Calculated properties

Calculations on the etch step (*Ge)2(*GeCl)GeCl + MeOH(g) → (*Ge)2(*GeCl)Ge(OCH3) + HCl(g) (MeOH replacing Cl) on (2×1)-reconstructed Ge(100) surface with each dimer atom capped by a single Cl (1.28 nm² slab model) with HSE06-D3(BJ)//r²SCAN+rVV10 (remark: r2SCAN+rVV10 missed its lab check on barriers; the saddle may be that of another motion) yield an activation barrier (from the adsorbed state) of 0.70 eV, a transition-state energy (relative to the separated reactants) of 0.41 eV, a reverse barrier (from the adsorbed products) of 0.13 eV and an overall barrier (largest rise from any state to a later one, desorption included) of 0.83 eV.